Relaxed structures from a DFT study of Sr on Hf's site next to Y on Hf's site in HfZrO4 (Pc)

They can include metastable forms and reference structures, such as a clean host or a free molecule. Learned potentials proposed many of the starting structures, and made any amorphous part.

A periodic cell (Hf22O96SrYZr24, charge -1), relaxed in HSE06:
144
Lattice="-5.2703 -10.0914 5.0721 -5.2277 5.0457 -10.1443 5.2845 -5.0457 -10.1443" pbc="T T T"
Zr -0.005 -1.132 -17.949
O -1.48 -4.981 -16.586
O -1.223 -0.115 -16.379
O -0.773 -1.444 -15.99
Hf -2.438 -6.226 -15.222
Sr 0.059 -3.666 -15.203
Y -2.761 -1.297 -14.977
O -3.879 -5.249 -13.956
O -1.329 -4.965 -13.867
O -1.215 0.251 -13.874
O -3.97 -0.025 -13.821
O -4.392 -2.738 -13.564
O -4.529 -7.927 -13.429
O -1.892 -7.274 -13.416
O -1.774 -2.29 -13.28
O 0.816 -2.8 -13.08
Zr -2.741 -8.905 -12.679
Zr -5.398 -6.262 -12.674
Zr -0.132 -6.204 -12.691
Zr -2.767 -3.935 -12.665
Zr 2.48 -3.862 -12.646
Zr -0.156 -1.148 -12.606
Zr -2.752 1.227 -12.649
O -3.981 -10.215 -11.465
O -1.35 -9.889 -11.423
O 1.243 -5.251 -11.363
O -4.02 -5.249 -11.396
O 3.877 -4.859 -11.378
O -1.367 -4.842 -11.364
O -4.004 -0.206 -11.379
O -1.397 0.204 -11.349
O -5.989 -7.358 -10.9
O -0.694 -7.225 -10.859
O -3.318 -2.875 -10.85
O -5.944 -2.216 -10.907
O -3.323 2.196 -10.857
O -3.314 -7.889 -10.841
O 1.99 -2.914 -10.708
O -0.663 -2.13 -10.731
Hf -2.397 -11.249 -10.167
Hf 0.203 -8.913 -10.17
Hf -5.058 1.155 -10.155
Hf -5.013 -8.941 -10.079
Hf -2.413 -6.219 -10.12
Hf 2.82 -6.226 -10.13
Hf -5.047 -3.865 -10.12
Hf 0.197 -3.867 -10.145
Hf -2.446 -1.179 -10.116
O -3.805 -10.283 -8.88
O -1.181 -9.873 -8.878
O -3.8 -5.223 -8.868
O -6.42 -4.88 -8.888
O -1.176 -4.849 -8.853
O 4.058 -4.807 -8.855
O -3.822 -0.164 -8.894
O -6.433 0.161 -8.92
O -1.185 0.189 -8.852
O 1.436 -5.241 -8.85
O -1.894 -12.277 -8.375
O 0.711 -7.908 -8.371
O -7.152 -2.206 -8.385
O -4.517 -7.911 -8.325
O -7.162 -7.184 -8.315
O -1.919 -7.209 -8.313
O 3.392 -7.229 -8.337
O -4.542 -2.873 -8.318
O 0.712 -2.883 -8.283
O -1.928 -2.158 -8.289
O -4.548 2.153 -8.342
Zr 2.464 -8.947 -7.674
Zr -0.163 -11.288 -7.641
Zr -2.757 -8.913 -7.596
Zr -5.378 -6.213 -7.605
Zr -0.147 -6.225 -7.6
Zr -8.011 -3.858 -7.616
Zr -2.773 -3.85 -7.575
Zr 2.382 -3.826 -7.611
Zr -5.381 -1.154 -7.572
Zr -0.166 -1.151 -7.59
Zr -2.764 1.176 -7.588
O 1.18 -10.365 -6.358
O -9.271 -5.229 -6.356
O -3.907 -0.278 -6.394
O -4.007 -10.268 -6.306
O -1.404 -9.911 -6.334
O -4.029 -5.233 -6.327
O 1.141 -5.153 -6.334
O -6.632 -4.859 -6.347
O -1.428 -4.868 -6.32
O -1.35 0.235 -6.315
O -3.251 2.331 -5.95
O 1.934 -8.088 -5.891
O -0.725 -12.276 -5.804
O -3.329 -7.909 -5.785
O -5.946 -7.242 -5.814
O -0.682 -7.235 -5.792
O -8.587 -2.885 -5.798
O 1.934 -2.891 -5.777
O -5.963 -2.196 -5.782
O -0.725 -2.149 -5.795
O -3.318 -2.888 -5.733
Hf 0.183 -13.937 -5.112
Hf -2.453 -11.27 -5.052
Hf 0.181 -8.975 -5.117
Hf -7.658 -6.225 -5.098
Hf -2.45 -6.225 -5.07
Hf -5.072 -3.863 -5.06
Hf -2.487 -1.123 -5.06
Hf -5.072 -8.918 -5.048
Hf 0.12 -3.817 -5.046
O -9.065 -5.223 -3.864
O -3.835 -10.284 -3.789
O -1.207 -9.903 -3.793
O -3.842 -5.253 -3.811
O -6.456 -4.874 -3.817
O -1.259 -4.849 -3.809
O -1.198 0.191 -3.803
O -3.813 -0.216 -3.726
O -4.53 -7.927 -3.255
O -7.145 -7.231 -3.316
O -1.901 -7.238 -3.268
O 0.72 -2.763 -3.286
O -1.948 -12.248 -3.224
O -4.569 -2.889 -3.236
O -1.92 -2.18 -3.243
Zr -2.772 -8.927 -2.522
Zr -5.401 -6.23 -2.544
Zr -0.186 -6.202 -2.531
Zr -2.799 -3.855 -2.55
Zr -0.169 -1.151 -2.526
O -4.023 -10.295 -1.256
O -4.015 -5.231 -1.281
O -1.397 -4.856 -1.278
O -1.4 -9.95 -1.248
O -3.328 -7.923 -0.728
O -5.909 -7.19 -0.704
O -3.331 -2.869 -0.707
O -0.703 -2.163 -0.683
Hf -2.461 -11.277 0.014
Hf -5.078 -8.912 0.005
Hf -2.446 -6.234 -0.013
O -3.82 -10.243 1.248
O -3.859 -5.26 1.227
O -4.562 -7.927 1.822

A periodic cell (Hf22O96SrYZr24, charge -3), relaxed in HSE06:
144
Lattice="-5.2703 -10.0914 5.0721 -5.2277 5.0457 -10.1443 5.2845 -5.0457 -10.1443" pbc="T T T"
Zr -0.139 -1.175 -17.763
O -1.44 -4.957 -16.616
O -1.382 0.351 -16.483
O -0.771 -1.949 -16.056
Y -2.474 -6.278 -15.166
Sr 0.134 -3.827 -15.172
Hf -2.416 -1.133 -15.237
O -3.918 -5.169 -13.888
O -3.808 -0.155 -13.946
O -1.19 0.201 -13.949
O -1.291 -4.956 -13.741
O -4.5 -7.882 -13.454
O -4.501 -2.821 -13.411
O -1.859 -2.195 -13.444
O -1.823 -7.335 -13.25
O 0.799 -2.841 -13.053
Zr -2.766 -8.94 -12.661
Zr -5.371 -6.202 -12.675
Zr -2.742 -3.888 -12.67
Zr -2.753 1.186 -12.68
Zr -0.129 -6.233 -12.629
Zr 2.496 -3.881 -12.637
Zr -0.147 -1.178 -12.642
O -4.024 -10.243 -11.414
O -1.363 -9.901 -11.404
O -3.987 -5.23 -11.373
O 3.896 -4.875 -11.401
O -4.005 -0.189 -11.422
O -1.39 0.187 -11.394
O 1.253 -5.239 -11.34
O -1.372 -4.836 -11.304
O -5.928 -2.185 -10.881
O -3.306 2.166 -10.866
O -3.316 -7.907 -10.827
O -5.908 -7.183 -10.824
O -0.667 -7.214 -10.766
O -3.305 -2.85 -10.845
O -0.685 -2.152 -10.79
O 2.003 -2.92 -10.693
Hf -5.059 1.172 -10.153
Hf -2.413 -11.263 -10.148
Hf -5.069 -8.913 -10.145
Hf 0.215 -8.923 -10.134
Hf -2.422 -6.223 -10.111
Hf 2.819 -6.226 -10.137
Hf -5.037 -3.854 -10.125
Hf 0.198 -3.865 -10.12
Hf -2.439 -1.168 -10.12
O -3.824 -10.292 -8.88
O -1.18 -9.892 -8.864
O -3.8 -5.232 -8.854
O -6.415 -4.88 -8.89
O 4.051 -4.853 -8.884
O -3.827 -0.161 -8.916
O -6.438 0.169 -8.935
O -1.183 0.178 -8.874
O 1.433 -5.24 -8.849
O -1.179 -4.856 -8.828
O -1.904 -12.28 -8.352
O 3.329 -7.239 -8.375
O -7.15 -2.219 -8.392
O -4.544 2.185 -8.358
O -4.549 -7.936 -8.309
O 0.701 -7.917 -8.338
O -7.17 -7.214 -8.335
O -1.932 -7.212 -8.284
O -4.515 -2.876 -8.333
O 0.69 -2.874 -8.282
O -1.921 -2.16 -8.303
Zr -0.152 -11.28 -7.606
Zr -2.778 -8.925 -7.601
Zr 2.487 -8.936 -7.592
Zr -5.392 -6.23 -7.608
Zr -0.134 -6.232 -7.601
Zr -8.023 -3.876 -7.619
Zr -2.763 -3.854 -7.576
Zr 2.477 -3.841 -7.621
Zr -5.4 -1.165 -7.581
Zr -0.143 -1.165 -7.59
Zr -2.777 1.177 -7.595
O 1.124 -10.207 -6.366
O -9.28 -5.321 -6.351
O -3.862 -0.343 -6.417
O -4.026 -10.283 -6.314
O -1.438 -9.916 -6.328
O -4.017 -5.254 -6.327
O 1.237 -5.219 -6.327
O -6.649 -4.901 -6.349
O -1.38 -4.861 -6.321
O -1.334 0.227 -6.327
O -8.642 -2.993 -5.882
O -5.891 -2.267 -5.852
O -3.204 2.286 -5.928
O -0.703 -12.28 -5.788
O -3.331 -7.917 -5.772
O 1.926 -7.898 -5.781
O -5.953 -7.254 -5.809
O -0.706 -7.222 -5.786
O 1.917 -2.838 -5.779
O -0.696 -2.166 -5.782
O -3.267 -2.935 -5.718
Hf 0.195 -13.997 -5.099
Hf -5.075 -8.922 -5.062
Hf 0.175 -8.903 -5.06
Hf -7.692 -6.236 -5.078
Hf -2.439 -6.22 -5.075
Hf -5.059 -3.88 -5.059
Hf 0.184 -3.855 -5.072
Hf -2.455 -1.154 -5.069
Hf -2.441 -11.27 -5.049
O -3.838 -10.285 -3.799
O -1.234 -9.887 -3.807
O -3.816 -5.266 -3.795
O -9.078 -5.223 -3.833
O -6.445 -4.893 -3.816
O -1.196 -4.867 -3.82
O -1.179 0.175 -3.812
O -3.75 -0.276 -3.685
O -4.546 -7.93 -3.258
O -7.14 -7.241 -3.301
O -1.919 -7.221 -3.268
O 0.713 -2.871 -3.263
O -1.892 -2.21 -3.255
O -1.917 -12.226 -3.21
O -4.546 -2.902 -3.246
Zr -2.777 -8.911 -2.538
Zr -5.402 -6.234 -2.533
Zr -0.146 -6.214 -2.545
Zr -2.786 -3.865 -2.547
Zr -0.162 -1.193 -2.547
O -4.008 -10.278 -1.267
O -1.388 -9.884 -1.267
O -4.02 -5.234 -1.264
O -1.403 -4.862 -1.287
O -3.326 -7.912 -0.735
O -5.904 -7.189 -0.697
O -3.349 -2.863 -0.729
O -0.728 -2.193 -0.724
Hf -2.437 -11.258 -0.008
Hf -5.074 -8.911 -0.005
Hf -2.439 -6.222 -0.01
O -3.828 -10.273 1.247
O -3.833 -5.244 1.259
O -4.567 -7.917 1.794

A periodic cell (Hf22O96SrYZr24, charge -1), relaxed in DD-r2SCAN (20.5% exact exchange):
144
Lattice="-5.2573 -10.0683 5.0593 -5.2122 5.0342 -10.1186 5.2723 -5.0342 -10.1186" pbc="T T T"
Zr -0.003 -1.131 -17.903
O -1.47 -4.972 -16.545
O -1.216 -0.108 -16.342
O -0.755 -1.43 -15.932
Hf -2.43 -6.209 -15.182
Sr 0.054 -3.649 -15.171
Y -2.752 -1.288 -14.945
O -3.874 -5.244 -13.923
O -1.331 -4.944 -13.837
O -3.966 -0.029 -13.788
O -1.218 0.26 -13.844
O -4.386 -2.741 -13.52
O -4.522 -7.919 -13.385
O -1.894 -7.243 -13.368
O -1.778 -2.269 -13.233
O 0.798 -2.811 -13.027
Zr -0.13 -6.184 -12.661
Zr -2.73 -8.885 -12.648
Zr -5.381 -6.246 -12.641
Zr -2.759 -3.925 -12.633
Zr 2.476 -3.855 -12.614
Zr -0.152 -1.142 -12.575
Zr -2.745 1.224 -12.617
O -3.962 -10.194 -11.436
O -1.338 -9.862 -11.393
O -4.002 -5.24 -11.365
O -3.984 -0.208 -11.351
O 1.251 -5.243 -11.334
O -1.355 -4.827 -11.336
O 3.876 -4.843 -11.348
O -1.383 0.208 -11.322
O -5.971 -7.338 -10.861
O -5.925 -2.206 -10.867
O -3.301 -7.875 -10.798
O -0.687 -7.203 -10.816
O -3.305 -2.871 -10.807
O -3.31 2.187 -10.812
O 1.992 -2.911 -10.667
O -0.655 -2.117 -10.687
Hf -2.391 -11.218 -10.141
Hf -5 -8.924 -10.054
Hf 0.203 -8.893 -10.143
Hf -2.406 -6.201 -10.096
Hf 2.813 -6.207 -10.102
Hf -5.034 -3.858 -10.093
Hf 0.199 -3.857 -10.12
Hf -2.438 -1.173 -10.091
Hf -5.044 1.151 -10.129
O -3.805 -10.27 -8.859
O -1.186 -9.842 -8.858
O -6.41 -4.862 -8.867
O -3.819 -0.172 -8.874
O -6.424 0.168 -8.901
O -3.797 -5.218 -8.848
O 1.427 -5.233 -8.83
O -1.18 -4.828 -8.835
O 4.041 -4.788 -8.833
O -1.188 0.195 -8.833
O -7.14 -2.19 -8.355
O -1.901 -12.237 -8.341
O -4.513 -7.905 -8.294
O 0.7 -7.901 -8.336
O -7.151 -7.155 -8.282
O -1.923 -7.18 -8.281
O 3.374 -7.2 -8.299
O -4.538 -2.878 -8.285
O 0.705 -2.886 -8.252
O -1.931 -2.141 -8.257
O -4.547 2.134 -8.304
Zr 2.458 -8.929 -7.654
Zr -0.162 -11.261 -7.622
Zr -2.748 -8.893 -7.576
Zr -5.362 -6.198 -7.585
Zr -0.147 -6.208 -7.582
Zr -7.987 -3.851 -7.597
Zr -2.764 -3.842 -7.556
Zr 2.383 -3.822 -7.588
Zr -5.366 -1.15 -7.553
Zr -0.162 -1.149 -7.573
Zr -2.756 1.171 -7.569
O -3.891 -0.279 -6.377
O 1.183 -10.345 -6.342
O -3.988 -10.247 -6.289
O -1.393 -9.885 -6.318
O -9.237 -5.22 -6.338
O -4.009 -5.224 -6.31
O 1.143 -5.142 -6.319
O -1.416 -4.852 -6.303
O -6.606 -4.843 -6.33
O -1.339 0.239 -6.3
O 1.941 -8.081 -5.86
O -3.235 2.322 -5.921
O -0.718 -12.243 -5.774
O -3.316 -7.894 -5.757
O -5.925 -7.22 -5.785
O -0.674 -7.214 -5.764
O -8.56 -2.883 -5.769
O -5.944 -2.188 -5.752
O -0.719 -2.138 -5.766
O -3.305 -2.884 -5.704
O 1.933 -2.888 -5.747
Hf 0.184 -13.906 -5.098
Hf 0.18 -8.956 -5.103
Hf -7.639 -6.207 -5.085
Hf -2.443 -6.207 -5.057
Hf -2.446 -11.243 -5.038
Hf -5.058 -8.9 -5.035
Hf -5.058 -3.855 -5.047
Hf 0.119 -3.809 -5.033
Hf -2.481 -1.118 -5.046
O -9.047 -5.216 -3.858
O -3.832 -10.265 -3.782
O -1.209 -9.872 -3.785
O -3.839 -5.247 -3.803
O -6.446 -4.854 -3.81
O -1.263 -4.829 -3.802
O -1.203 0.199 -3.796
O -3.81 -0.218 -3.723
O -7.136 -7.202 -3.296
O 0.708 -2.767 -3.263
O -1.951 -12.209 -3.204
O -4.528 -7.919 -3.235
O -1.906 -7.21 -3.249
O -4.565 -2.891 -3.216
O -1.922 -2.161 -3.219
Zr -2.765 -8.907 -2.514
Zr -5.387 -6.214 -2.536
Zr -0.186 -6.187 -2.523
Zr -2.792 -3.846 -2.542
Zr -0.167 -1.143 -2.519
O -4.005 -10.275 -1.252
O -3.997 -5.221 -1.276
O -1.387 -4.839 -1.274
O -1.389 -9.923 -1.243
O -3.318 -7.908 -0.712
O -5.89 -7.166 -0.685
O -3.318 -2.866 -0.687
O -0.696 -2.15 -0.66
Hf -2.456 -11.249 0.015
Hf -5.066 -8.893 0.005
Hf -2.442 -6.216 -0.013
O -3.819 -10.227 1.243
O -3.858 -5.255 1.222
O -4.56 -7.921 1.83

A periodic cell (Hf22O96SrYZr24, charge -3), relaxed in DD-r2SCAN (20.5% exact exchange):
144
Lattice="-5.2573 -10.0683 5.0593 -5.2122 5.0342 -10.1186 5.2723 -5.0342 -10.1186" pbc="T T T"
Zr -0.137 -1.17 -17.721
O -1.429 -4.942 -16.578
O -1.368 0.355 -16.45
O -0.758 -1.933 -16.002
Hf -2.409 -1.128 -15.203
Y -2.467 -6.264 -15.133
Sr 0.136 -3.818 -15.139
O -3.913 -5.164 -13.859
O -3.805 -0.163 -13.918
O -1.195 0.209 -13.922
O -1.29 -4.939 -13.715
O -4.495 -7.877 -13.413
O -4.497 -2.827 -13.37
O -1.861 -2.179 -13.405
O -1.829 -7.304 -13.201
O 0.782 -2.855 -13.002
Zr -2.744 1.18 -12.652
Zr -2.757 -8.923 -12.634
Zr -5.356 -6.189 -12.645
Zr -0.125 -6.216 -12.602
Zr -2.734 -3.88 -12.641
Zr 2.493 -3.876 -12.609
Zr -0.144 -1.175 -12.615
O -4.002 -10.224 -11.388
O -1.35 -9.875 -11.379
O 3.894 -4.863 -11.377
O -3.985 -0.194 -11.396
O -1.376 0.19 -11.37
O -3.969 -5.223 -11.348
O 1.26 -5.232 -11.315
O -1.359 -4.823 -11.282
O -3.303 -7.896 -10.787
O -5.888 -7.163 -10.784
O -3.293 -2.849 -10.808
O -5.909 -2.177 -10.844
O -3.293 2.154 -10.827
O -0.66 -7.193 -10.727
O 2.004 -2.919 -10.652
O -0.679 -2.142 -10.75
Hf -2.408 -11.235 -10.127
Hf -5.055 -8.897 -10.122
Hf 0.214 -8.906 -10.113
Hf -2.415 -6.207 -10.091
Hf 2.812 -6.212 -10.115
Hf 0.197 -3.857 -10.101
Hf -5.025 -3.849 -10.104
Hf -2.434 -1.163 -10.099
Hf -5.047 1.166 -10.131
O -3.824 -10.28 -8.863
O -6.406 -4.862 -8.873
O 4.032 -4.835 -8.87
O -3.827 -0.171 -8.899
O -6.433 0.178 -8.92
O -1.189 0.185 -8.859
O -1.186 -9.862 -8.848
O -3.799 -5.228 -8.84
O 1.421 -5.236 -8.835
O -1.184 -4.838 -8.815
O -7.14 -2.204 -8.365
O -1.91 -12.241 -8.322
O -4.546 -7.933 -8.279
O 0.692 -7.912 -8.31
O -7.16 -7.187 -8.305
O -1.936 -7.185 -8.256
O 3.311 -7.209 -8.344
O -4.512 -2.882 -8.306
O 0.678 -2.879 -8.254
O -1.925 -2.144 -8.274
O -4.541 2.166 -8.327
Zr -0.151 -11.254 -7.592
Zr -2.77 -8.907 -7.585
Zr 2.481 -8.917 -7.579
Zr -5.377 -6.216 -7.594
Zr -0.134 -6.217 -7.588
Zr -8 -3.871 -7.604
Zr -2.755 -3.847 -7.562
Zr 2.47 -3.835 -7.61
Zr -5.386 -1.162 -7.567
Zr -0.143 -1.162 -7.576
Zr -2.771 1.172 -7.58
O 1.126 -10.187 -6.354
O -3.845 -0.348 -6.405
O -4.007 -10.266 -6.302
O -1.426 -9.89 -6.315
O -9.247 -5.316 -6.34
O -3.998 -5.247 -6.316
O 1.241 -5.211 -6.317
O -6.622 -4.887 -6.336
O -1.368 -4.847 -6.31
O -1.323 0.229 -6.316
O -8.614 -2.998 -5.858
O -3.188 2.274 -5.904
O -0.697 -12.25 -5.764
O 1.926 -7.885 -5.757
O -5.934 -7.234 -5.784
O -0.701 -7.202 -5.763
O 1.916 -2.838 -5.755
O -5.87 -2.258 -5.829
O -0.69 -2.158 -5.758
O -3.319 -7.904 -5.747
O -3.254 -2.935 -5.693
Hf 0.193 -13.969 -5.091
Hf -5.062 -8.906 -5.053
Hf 0.173 -8.886 -5.051
Hf -7.673 -6.22 -5.069
Hf -2.433 -6.205 -5.067
Hf -5.047 -3.876 -5.052
Hf 0.182 -3.85 -5.065
Hf -2.449 -1.153 -5.06
Hf -2.435 -11.242 -5.04
O -3.837 -10.269 -3.796
O -1.239 -9.858 -3.804
O -3.816 -5.263 -3.794
O -9.064 -5.222 -3.829
O -6.438 -4.873 -3.812
O -1.203 -4.849 -3.818
O -1.185 0.181 -3.809
O -3.747 -0.284 -3.684
O -7.131 -7.213 -3.285
O -1.924 -7.194 -3.252
O -1.921 -12.187 -3.193
O -4.544 -7.924 -3.242
O -4.544 -2.907 -3.231
O 0.702 -2.878 -3.248
O -1.895 -2.196 -3.238
Zr -2.77 -8.893 -2.535
Zr -5.389 -6.219 -2.53
Zr -0.147 -6.199 -2.543
Zr -2.779 -3.86 -2.546
Zr -0.16 -1.19 -2.546
O -3.991 -10.259 -1.268
O -1.378 -9.858 -1.266
O -4.002 -5.227 -1.265
O -1.392 -4.847 -1.288
O -3.316 -7.9 -0.723
O -5.885 -7.167 -0.683
O -3.337 -2.863 -0.717
O -0.723 -2.184 -0.711
Hf -2.433 -11.232 -0.012
Hf -5.063 -8.894 -0.009
Hf -2.436 -6.206 -0.015
O -3.828 -10.259 1.237
O -3.835 -5.242 1.249
O -4.566 -7.913 1.798

A periodic cell (Hf22O96SrYZr24, charge -1), relaxed in r2SCAN:
144
Lattice="-5.2808 -10.1022 5.078 -5.2348 5.0511 -10.1561 5.2962 -5.0511 -10.1561" pbc="T T T"
Zr -0.004 -1.132 -17.972
O -1.478 -4.989 -16.604
O -1.221 -0.1 -16.4
O -0.755 -1.449 -15.989
Hf -2.441 -6.231 -15.241
Sr 0.061 -3.664 -15.231
Y -2.762 -1.293 -15.002
O -3.888 -5.266 -13.976
O -1.332 -4.958 -13.888
O -1.219 0.265 -13.896
O -3.978 -0.029 -13.837
O -4.409 -2.753 -13.572
O -4.545 -7.949 -13.435
O -1.907 -7.264 -13.415
O -1.79 -2.275 -13.279
O 0.799 -2.822 -13.076
Zr -2.74 -8.918 -12.698
Zr -5.404 -6.268 -12.692
Zr -0.13 -6.205 -12.71
Zr -2.772 -3.94 -12.681
Zr 2.489 -3.867 -12.664
Zr -2.755 1.229 -12.664
Zr -0.153 -1.143 -12.623
O -3.979 -10.23 -11.475
O -1.345 -9.893 -11.432
O -4.022 -5.259 -11.404
O 1.254 -5.261 -11.374
O 3.89 -4.858 -11.388
O -1.363 -4.842 -11.375
O -4.004 -0.21 -11.389
O -1.392 0.209 -11.36
O -5.997 -7.368 -10.9
O -0.689 -7.23 -10.853
O -5.951 -2.216 -10.905
O -3.315 -7.899 -10.836
O -3.32 -2.879 -10.844
O -3.324 2.197 -10.848
O 1.999 -2.916 -10.705
O -0.658 -2.128 -10.724
Hf -2.4 -11.256 -10.18
Hf 0.206 -8.923 -10.183
Hf 0.201 -3.87 -10.16
Hf -5.065 1.155 -10.168
Hf -5.018 -8.954 -10.094
Hf -2.414 -6.223 -10.135
Hf 2.827 -6.228 -10.143
Hf -5.054 -3.871 -10.133
Hf -2.448 -1.178 -10.131
O -3.817 -10.307 -8.891
O -1.186 -9.872 -8.891
O 1.437 -5.255 -8.862
O -3.809 -5.238 -8.881
O -6.433 -4.877 -8.9
O -1.18 -4.841 -8.866
O 4.061 -4.799 -8.867
O -3.83 -0.174 -8.906
O -6.446 0.17 -8.933
O -1.189 0.2 -8.866
O -1.913 -12.275 -8.372
O 0.7 -7.931 -8.367
O -7.175 -2.196 -8.387
O -4.536 -7.933 -8.324
O -7.187 -7.176 -8.313
O -1.935 -7.202 -8.312
O 3.385 -7.221 -8.333
O -4.562 -2.89 -8.316
O 0.705 -2.897 -8.284
O -1.942 -2.146 -8.288
O -4.572 2.138 -8.331
Zr -0.161 -11.298 -7.654
Zr 2.47 -8.957 -7.687
Zr -2.759 -8.924 -7.607
Zr -5.384 -6.218 -7.616
Zr -0.146 -6.23 -7.613
Zr -8.021 -3.864 -7.627
Zr -2.775 -3.855 -7.587
Zr 2.393 -3.833 -7.619
Zr -5.388 -1.154 -7.583
Zr -0.162 -1.151 -7.604
Zr -2.765 1.176 -7.601
O 1.186 -10.383 -6.362
O -9.28 -5.239 -6.359
O -6.637 -4.858 -6.351
O -3.909 -0.283 -6.397
O -4.008 -10.283 -6.309
O -1.401 -9.917 -6.338
O -4.029 -5.243 -6.331
O 1.145 -5.16 -6.339
O -1.425 -4.868 -6.323
O -1.346 0.24 -6.321
O 1.948 -8.108 -5.883
O -3.244 2.329 -5.94
O -0.722 -12.287 -5.793
O -3.331 -7.918 -5.776
O -5.952 -7.248 -5.805
O -0.678 -7.242 -5.784
O -8.597 -2.891 -5.788
O 1.941 -2.896 -5.766
O -5.969 -2.196 -5.77
O -0.722 -2.149 -5.786
O -3.319 -2.892 -5.722
Hf 0.186 -13.953 -5.119
Hf -2.455 -11.28 -5.059
Hf 0.182 -8.987 -5.126
Hf -5.078 -8.929 -5.056
Hf -7.67 -6.228 -5.107
Hf -2.452 -6.228 -5.078
Hf -5.078 -3.868 -5.068
Hf 0.12 -3.821 -5.054
Hf -2.49 -1.121 -5.069
O -9.082 -5.237 -3.873
O -3.844 -10.303 -3.795
O -1.21 -9.902 -3.799
O -3.851 -5.267 -3.817
O -6.47 -4.867 -3.824
O -1.264 -4.843 -3.815
O -1.205 0.203 -3.812
O -3.824 -0.22 -3.739
O -7.171 -7.223 -3.308
O -1.919 -7.231 -3.261
O 0.706 -2.777 -3.276
O -1.962 -12.246 -3.216
O -4.552 -7.948 -3.247
O -4.59 -2.903 -3.228
O -1.936 -2.165 -3.231
Zr -2.803 -3.858 -2.554
Zr -2.775 -8.937 -2.526
Zr -5.409 -6.235 -2.548
Zr -0.186 -6.208 -2.535
Zr -0.168 -1.146 -2.531
O -4.025 -10.311 -1.253
O -4.017 -5.24 -1.278
O -1.395 -4.854 -1.275
O -1.398 -9.957 -1.244
O -3.332 -7.932 -0.713
O -5.914 -7.192 -0.685
O -3.334 -2.873 -0.688
O -0.699 -2.159 -0.661
Hf -2.466 -11.286 0.012
Hf -5.087 -8.922 0.003
Hf -2.451 -6.236 -0.016
O -3.832 -10.263 1.247
O -3.871 -5.276 1.226
O -4.584 -7.95 1.837
